Simulation summary

| compound | case | method | remark | result |
|---|---|---|---|---|
| Si-N cleavage reaction in silicon nitride wet etching by aqueous OH⁻ (model cluster Si(NH2)2F-NHSiH3) | with 2 extra explicit water molecules and 1 M etchant, via an associative route other than the lowest route identified | PBE0-D3(BJ)/SMD//B3LYP-D4 | this method missed its lab check; ωB97M-V's Si-N barriers are far below those from measured etch rates | Gibbs free energy barrier at 25 °C (largest rise from the reactants or any preceding minimum) 53.8 kJ/mol |
| the aqueous cleavage of the Si-O bond of Si(CH=CH2)(OH)2-OSiH3 (a cluster model of a low-k film or a silane's monolayer) by H3PO4 | 3 further explicit waters, etchant at 1 mol/L, an alternative to the lowest path found, associative path | ωB97M-V/SMD//B3LYP-D4 | this method missed its lab check | Gibbs free energy barrier at 25 °C (largest rise from the reactants or any preceding minimum) 89.8 kJ/mol |
| Si-N bond-breaking reaction in wet etching of silicon nitride by aqueous F⁻ (cluster model Si(NH2)2(OH)-NH2) | 3 additional explicit water molecules, 1 M etchant, associative mechanism | PBE0-D3(BJ)/SMD//B3LYP-D4 | this method missed its lab check; ωB97M-V's Si-N barriers are far below those from measured etch rates | Gibbs free energy barrier at 25 °C (largest rise from the reactants or any preceding minimum) 60.8 kJ/mol; log10(k_Eyring/s⁻¹) per bond at 25 °C with 1 mol/L etchant 2.1 |
| Si–O bond cleavage in Si(OH)3-OSiH3 (a cluster model of SiO2) by H3PO4 in aqueous solution | with 3 extra explicit water molecules and 1 M etchant, via an associative route other than the lowest route identified | LC-ωPBE-D3(BJ)/SMD//B3LYP-D4 | this method missed its lab check | Gibbs free energy barrier at 25 °C (largest rise from the reactants or any preceding minimum) 83.2 kJ/mol |
| aqueous oxidation of the Si-Si bond of SiH(OSiH3)2-SiH3 (a cluster model of silicon's native oxide) by H2O2 | 3 more waters included explicitly, 1 mol dm⁻³ etchant, oxidation proceeds stepwise | LC-ωPBE-D3(BJ)/SMD//B3LYP-D4 | this method missed its lab check | Gibbs free energy barrier at 25 °C (largest rise from the reactants or any preceding minimum) 128.2 kJ/mol; log10(k_Eyring/s⁻¹) per bond at 25 °C with 1 mol/L etchant -9.7 |
| aqueous-phase Si–N bond cleavage by H2O, aided by F⁻, in the SiN_x model cluster Si(NH2)2(OH)-NHSiH3 | 3 additional explicit water molecules, 1 M etchant, associative mechanism | PBE0-D3(BJ)/SMD//B3LYP-D4 | this method missed its lab check; ωB97M-V's Si-N barriers are far below those from measured etch rates | Gibbs free energy barrier at 25 °C (largest rise from the reactants or any preceding minimum) 76.3 kJ/mol; log10(k_Eyring/s⁻¹) per bond at 25 °C with 1 mol/L etchant -0.6 |
| Si nitride Si-N bond cleavage by HF + H3O⁺ (Si(NHSiH3)(NH2)2-NH2 cluster, water as solvent) | 1 M pre-complexed etchant, +3 explicit H2O, associative route | r2SCAN-D4/SMD//B3LYP-D4 | this method missed its lab check; ωB97M-V's Si-N barriers are far below those from measured etch rates | Gibbs free energy barrier at 25 °C (largest rise from the reactants or any preceding minimum) 33.4 kJ/mol; base-10 logarithm of the per-bond Eyring rate in s⁻¹ at 25 °C and a pre-associated etchant concentration of 1 mol L⁻¹ 6.9 |
| H3PO4-assisted hydrolysis of the Si–N bond in the silicon nitride cluster model SiF3-N(SiH3)2 in aqueous solution | 3 additional explicit water molecules, 1 M etchant, associative mechanism | LC-ωPBE-D3(BJ)/SMD//B3LYP-D4 | this method missed its lab check; a lower path may exist; ωB97M-V's Si-N barriers are far below those from measured etch rates | Gibbs free energy barrier at 25 °C (largest rise from the reactants or any preceding minimum) 37.8 kJ/mol; log10(k_Eyring/s⁻¹) per bond at 25 °C with 1 mol/L etchant 6.2 |
| the aqueous cleavage of the Si-N bond of Si(NHSiH3)F2-NHSiH3 (a cluster model of silicon nitride) by water (helped by H3PO4) | 3 further explicit waters, etchant at 1 mol/L, an alternative to the lowest path found, associative path | ωB97M-V/C-PCM//B3LYP-D4 | this method missed its lab check; ωB97M-V's Si-N barriers are far below those from measured etch rates | Gibbs free energy barrier at 25 °C (largest rise from the reactants or any preceding minimum) 73.2 kJ/mol |
| the aqueous cleavage of the Ti-O bond of TiF3-OTi(OH)3 (a cluster model of TiO2) by HF | 3 further explicit waters, etchant at 1 mol/L, an alternative to the lowest path found, a path on which the metal first binds the new group | ωB97M-V/SMD//B3LYP-D4 | this method missed its lab check; the metal has fewer neighbors than in many solids, so may react far more easily than its film; the metal may hold too few waters; ωB97M-V's barriers on metals are below measured ones; forms with a further bridge, which can be much lower, were left out | Gibbs free energy barrier at 25 °C (largest rise from the reactants or any preceding minimum) 48.9 kJ/mol |
| aqueous oxidation of the Si-Si bond of Si(OSiH3)3-SiH3 (a cluster model of silicon under its native oxide) by peracetic acid | 3 more waters included explicitly, 1 mol dm⁻³ etchant, oxidation proceeds stepwise | PBE0-D3(BJ)/SMD//B3LYP-D4 | this method missed its lab check | Gibbs free energy barrier at 25 °C (largest rise from the reactants or any preceding minimum) 77.7 kJ/mol; log10(k_Eyring/s⁻¹) per bond at 25 °C with 1 mol/L etchant -0.8 |
| the aqueous cleavage of the Si-N bond of Si(OH)3-NHSiH3 (a cluster model of silicon nitride) by HCl | 3 further explicit waters, etchant at 1 mol/L, its parts already together, associative path | LC-ωPBE-D3(BJ)/SMD//B3LYP-D4 | this method missed its lab check; ωB97M-V's Si-N barriers are far below those from measured etch rates | Gibbs free energy barrier at 25 °C (largest rise from the reactants or any preceding minimum) 49.9 kJ/mol; base-10 logarithm of the per-bond Eyring rate in s⁻¹ at 25 °C and a pre-associated etchant concentration of 1 mol L⁻¹ 4.1 |
| aqueous-phase F⁻-induced B–O cleavage of the borosilicate glass model B(OH)F–OSi(OH)3 | 3 additional explicit water molecules, 1 M etchant, associative mechanism | LC-ωPBE-D3(BJ)/SMD//B3LYP-D4 | this method missed its lab check; rough, as its top isn't a saddle | Gibbs free energy barrier at 25 °C (largest rise from the reactants or any preceding minimum) 98.7 kJ/mol; log10(k_Eyring/s⁻¹) per bond at 25 °C with 1 mol/L etchant -4.5 |
| aqueous cleavage of the Ge-O bond of GeH3-OH by H2O2 (keeping its O-O bond) | 3 additional explicit water molecules, 1 M etchant, associative mechanism | LC-ωPBE-D3(BJ)/SMD//B3LYP-D4 | this method missed its lab check | Gibbs free energy barrier at 25 °C (largest rise from the reactants or any preceding minimum) 90.0 kJ/mol; log10(k_Eyring/s⁻¹) per bond at 25 °C with 1 mol/L etchant -3.0 |
| wet-etch step in which aqueous HF2⁻ breaks the Si-Ge bond of the SiGe cluster model Si(GeH3)2F-GeH3 | 3 additional explicit water molecules, 1 M etchant, associative mechanism | PBE0-D3(BJ)/SMD//B3LYP-D4 | this method missed its lab check; rough, as its top isn't a saddle; ωB97M-V's barriers for Ge and SiGe are far above those from measured etch rates | Gibbs free energy barrier at 25 °C (largest rise from the reactants or any preceding minimum) 75.5 kJ/mol; log10(k_Eyring/s⁻¹) per bond at 25 °C with 1 mol/L etchant -0.4 |
| silicon–carbon bond rupture by HF together with a second HF in water for the SiF3–CH3 cluster representing a low-k organosilicate | 1 M pre-complexed etchant, +3 explicit H2O, associative route | PBE0-D3(BJ)/SMD//B3LYP-D4 | this method missed its lab check | Gibbs free energy barrier at 25 °C (largest rise from the reactants or any preceding minimum) 141.7 kJ/mol; base-10 logarithm of the per-bond Eyring rate in s⁻¹ at 25 °C and a pre-associated etchant concentration of 1 mol L⁻¹ -12.0 |